First-principles data

* gaseous NiF3⁺, quintet, cation of: nickel trifluoride: ωB97M-V//ωB97X-D3(BJ) (remark: the triplet is spin-contaminated, so the true gap may differ much; a ground state's spin is unsure) Eel(S = 1) − Eel(S = 2) 0.08 eV
* the reaction Sc(Me-amd)Cp2* → Sc(CH3NC(CH3)NCH2)Cp2* + H* on Al/Sc-terminated Al3Sc(111), Me-amd: N,N'-dimethylacetamidinate: harmonic transition-state theory on RPBE//rev-vdW-DF2 (remark: the reactant is unbound in this method, so this means little) base-10 logarithm of the forward reaction rate constant in s⁻¹ at 200 °C 1.2, base-10 logarithm of the forward reaction rate constant in s⁻¹ at 300 °C 3.2, base-10 logarithm of the forward reaction rate constant in s⁻¹ at 400 °C 4.7
* amorphous In-Ga mixed oxide with a molar In-to-Ga ratio of 1:2, Ga atom (neighbours O at 1.88, 1.94, 1.94, 1.97 and 1.98 Å; nearest metal In at 3.01 Å; 3.2 Å from the defect) at interstitial H (charge +1; as a hydroxyl; nearest metals Ga at 2.3 Å, In at 2.5 Å, Ga at 2.7 Å, Ga at 2.8 Å and In at 3.1 Å): LAK ΔSCF on r2SCAN geometries (remark: not checked against measurements; a learned potential made the glass; without the cell's charged background, about 0.2 eV higher per unit of positive charge) Ga 2p BE shift vs. mean Ga BE of the defect-free film -0.14 eV
* bare m-ZrO2(-111) surface, surface Zr atom (bonded to 6 O, and to Cl of the adsorbate; 0.8 Å below the adsorbate-free surface's top heavy atom; one of 2 alike) beside reacted SiMe3Cl (split into C3H9Si (on O) and Cl (on Zr)), adsorbate coverage of 0.75 per nm²: r2SCAN ΔSCF on r2SCAN+rVV10 geometries (remark: its lab check passed, but had no case like this; its calibration, in a metal, may not carry over; other products may be lower; less sure for a transition metal in a compound) Zr 3d5/2 core-electron binding energy (CEBE) from the adsorbate-free substrate's vacuum level on a scale anchored to one measured line 186.69 eV
* W atom dissolved interstitially in amorphous Ni60Nb40, starting positions at the largest voids, after relaxation, mean over sites: RPBE on r2SCAN geometries (remark: not checked against measurements; a learned potential made the glass; other atoms move most in some hops) E_sol at the TS of the minimum-barrier hop (vs. bulk W) 2.48 eV
* gaseous ReMe4⁺, triplet, cation of: tetramethylrhenium: ωB97X-D3(BJ) zero-point energy correction 3.857 eV
* OH-terminated amorphous SiO2 (4.1 OH nm⁻²), C atom (in C4H12NSi; bonded to 3 H and Si; one of 2 alike) of the adsorbed product of the step O-H* + SiMe2(NMe2)2 → O-SiMe2(NMe2)* + HNMe2, adsorbate coverage of 0.69 per nm²: r2SCAN on r2SCAN+rVV10 geometries (remark: one small patch, and a learned potential made the glass; the surface is metastable, as it has a lower form; the product may have lower forms) Bader effective charge of carbon in the ground state -0.74 e, final-state Bader charge of C, including the core-hole charge -1.40 e, adsorbate Bader electron gain in the core-hole state (overstates charge transfer) 0.08
* aqueous [Pb(C2H4O7P2)(H2O)]²⁻, pyramidal, with the ion at the apex, singlet, ligand bound by 3 phosphoryl O, protonated at alcohol O; ligand, in any protonation state: 1-hydroxyethane-1,1-diphosphonate: B3LYP-D4/C-PCM with 12 explicit outer waters average Pb–O(phosphoryl) bond length 2.498 Å, d_avg(Pb–OH₂) 2.505 Å, number of solute–outer water hydrogen bonds with the solute as donor 1, number of hydrogen bonds accepted from outer-sphere water molecules 10
* SiCl2F adsorbate on PtSi(011) with Si termination, indexed with axes b < a < c: rev-vdW-DF2 net atoms-in-molecules (AIM) charge of the adsorbate -0.19 e, work-function difference between the surface with and without the adsorbate, one adsorbate per 1.58 nm² 0.21 eV, wavenumber of the stiffest harmonic adsorbate mode 849 cm^-1
* amorphous oxide with a metal composition of In:Ga:Zn = 1:4:1, O atom (neighbours Ga at 1.84 Å (which has 5 O), Ga at 2.09 Å (6 O), In at 2.20 Å (5 O), Ga at 2.25 Å (4 O); 2.43 Å from the defect) at an O vacancy (charge 0; the missing O was bonded to 3 Ga; nearest metals Ga at 1.5 Å, Ga at 1.7 Å, Ga at 2.3 Å, Ga at 3.1 Å and Zn at 3.1 Å): HSE06 ΔSCF on r2SCAN geometries (remark: not checked against measurements; a learned potential made the glass) O 1s BE shift vs. mean O BE of the defect-free film -0.30 eV
* MgO in Fm-3m, Li on Mg's site, charge -1, no free-carrier scattering: PBEsol (partly with r2SCAN force constants) + T-matrix and Boltzmann transport (remark: the same calculation in r2SCAN missed its lab check on dopants that give free carriers; the defect's scattering is probably a little low) defect density threshold for 10% suppression of κph at room temperature 1.1e+20 cm⁻³
* OH-terminated amorphous Al2O3 (7.2 OH nm⁻²), C atom (bonded to 2 H, C and Ru) of intact adsorbed RuCpEt(CO)2, adsorbate coverage of 0.90 per nm²: r2SCAN ΔSCF on r2SCAN+rVV10 geometries (remark: not checked against measurements; one small patch, and a learned potential made the glass; the surface is metastable, as it has a lower form) core-level C 1s binding-energy shift (relative to C bonded to 2 H, C and Ru in gaseous RuCpEt(CO)2) -0.16 eV, initial-state part of the C 1s shift (relative to C bonded to 2 H, C and Ru in gaseous RuCpEt(CO)2) 0.66 eV, final-state (screening) part of the C 1s shift (relative to C bonded to 2 H, C and Ru in gaseous RuCpEt(CO)2) -0.82 eV
* amorphous In-Ga-Zn oxide (In:Ga:Zn = 3:1:1), O atom (bonded to 1 In, 1 Ga and 1 Zn; to 2 In and 1 Zn without the defect; 3.74 Å from the defect) at an O vacancy holding two H (charge +2; as one H on metal and a hydroxyl; the missing O was bonded to 1 In and 3 Zn; nearest metals In at 2.0 Å, Zn at 2.1 Å, Zn at 2.3 Å, Zn at 2.8 Å and Zn at 3.1 Å): HSE06 on r2SCAN geometries (remark: such values missed their lab check; a learned potential made the glass) ¹⁷O quadrupole coupling C_Q (eQV_zz/h) -4.52 MHz
* neutral Ge–Si bond hydrolysis in Ge(SiH3)3–SiH3 (SiGe cluster model) in water, microsolvated by 3 additional waters, in pure water, direct adduct-free channel: ωB97M-V/SMD//B3LYP-D4 (remark: this method missed its lab check) electronic complexation energy (reactant complex minus separated reactants) -19.7 kJ mol⁻¹, electronic energy of the transition state relative to the separated reactants (Ge-O forms, Ge-Si breaks and H transfer) 173.2 kJ/mol, Eel(product complex) − Eel(separated reactants) 7.2 kJ mol⁻¹
* amorphous In-Ga mixed oxide with a molar In-to-Ga ratio of 2:1, In atom (bonded to 7 O; 2.70 Å from the defect) at interstitial H (charge +1; as a hydroxyl; nearest metals In at 2.4 Å, In at 2.6 Å, In at 2.7 Å, In at 2.7 Å and Ga at 2.9 Å): r²SCAN (remark: not checked against measurements; a learned potential made the glass; without the cell's charged background, about 0.2 eV higher per unit of positive charge; with the core hole its sign may differ) In 1s BE shift (initial state only) vs. mean In BE of the defect-free film -0.18 eV, ΔEB(In 1s, initial state) with respect to the same site in the defect-free cell 0.14 eV
* Si(001)-(2×1):Cl, reaction SiH4(g) + Cl* → H* + SiH3Cl(g) (exchange with a surface group; the two bonds swap partners) at a surface Ge atom next to Si, 2.36 nm² surface cell: ωB97M-V//r2SCAN+rVV10 (remark: not checked against measurements; other bonds change too) reaction energy after desorption of the gaseous product, relative to the separated reactants -0.27 eV, energy of the adsorbed products relative to the separated reactants, before desorption -0.33 eV
* the gas-phase ion-pair formation e⁻ + Se(vinyl)Cl → Se(vinyl)⁺ (rearranged) + Cl⁻ + e⁻: PBE0-D3(BJ)//ωB97X-D3(BJ) (remark: not checked against measurements; a ground state's spin is unsure) thermochemical threshold Eth(0 K) 7.54 eV
* polar orthorhombic (Pca21) Hf0.5Zr0.5O2 with Cd on 9.38% of the cation sites and compensating vacancies on 4.69% of the O sites, stress-free, one quasi-random Zr15Hf14Cd3O61 cell, single domain, axis 1 the long one and 3 along the polarization as counted from fluorite: PBEsol (remark: not checked against measurements; the polar phase is strongly distorted; a more distorted form of the stress-free polar phase is lower) piezoelectric coefficient d31 4.2 pm/V, piezoelectric coefficient d32 -2.8 pm/V, piezoelectric coefficient d15 10.0 pm/V, piezoelectric coefficient d24 22.7 pm/V
* the reaction C2H2* → CHC* + H* on Al/Ir-terminated IrAl(110): optB88-vdW//rev-vdW-DF2 (remark: the same calculation in rev-vdW-DF2 missed its lab check) transition-state energy relative to the adsorbed reactant 1.74 eV, Ea,app (from the gas-phase reactant) -0.86 eV
* gaseous SiMe3(NHSiMe3)⁺, doublet, cation of: hexamethyldisilazane (HMDS): ωB97X-D3(BJ) Hirshfeld charge on the central silicon 0.47 e, min. Hirshfeld charge per Me ligand 0.00 e, most positive methyl ligand charge (Hirshfeld) 0.01 e, Hirshfeld charge on the trimethylsilylamido ligand 0.54 e, Hirshfeld spin population on the central Si atom 0.04, lowest Hirshfeld spin population among the CH3 ligands 0.02
* Ti–O bond cleavage in TiF3-OTi(OH)3 (a cluster model of TiO2) by HF together with H3O⁺ in aqueous solution, microsolvated by 3 additional H2O, c(preassociated etchant) = 1 mol/L, entering ligand first adds to the metal center: ωB97M-V/C-PCM//B3LYP-D4 (remark: this method missed its lab check; includes the metal's uptake of water; the metal may hold too few waters; forms with a further bridge, which can be much lower, were left out) ΔG of the reactant complex vs. separated reactants (25 °C) -46.0 kJ mol⁻¹, G_rel of the Ti–F bond-forming, H-transfer transition state TS1 (25 °C, zero at separated reactants) -38.0 kJ mol⁻¹, ΔG(separated reactants → intermediate) at 25 °C, with the bond still intact and a new ligand other than water on the metal -87.5 kJ mol⁻¹, Gibbs free energy of TS2 (Ti–O bond cleavage) relative to the separated reactants at 25 °C -43.2 kJ mol⁻¹, Gibbs free energy of the product complex relative to the separated reactants at 25 °C -54.4 kJ mol⁻¹
* Si2N2O in Cmc21, N on O's site next to interstitial H, charge -1, spin 1/2, about Cs symmetry, nucleus: O with 2 Si at 1.62 to 1.63 Å, 3.81 Å from the atom with the most spin, mean of 2 alike: HSE06 (remark: this charge is never the stable one) atomic p spin population ρp (PAW sphere) 0.001 electrons
* bare (110) face of tungsten, reaction Ru(dmbd)(CO)3 → Ru(dmbd)(CO)2* + CO* (Ru(dmbd)(CO)3 = tricarbonyl(2,3-dimethylbutadiene)ruthenium), 1.13 nm² supercell, gas pressure 10 Pa: transition-state theory on rev-vdW-DF2//r2SCAN+rVV10 (remark: this method missed its lab check on sticking probabilities) log10 k_fwd (k_fwd in s⁻¹, adsorbed reactant) at 250 °C 9.2
* the gas-phase reaction Hf(MeCp)2(CH3)2 + B(OH)(OSiH3)2 → Hf(OB(OSiH3)2)(MeCp)(CH3)2 + MeCpH, second reactant: a molecular model of boron's hydroxyl; surface modeled: silica; MeCpH: 1-methylcyclopentadiene: PW6B95-D3(BJ)//ωB97X-D3(BJ) (remark: not checked against measurements) ΔH_rxn at 298 K 7.4 kJ mol⁻¹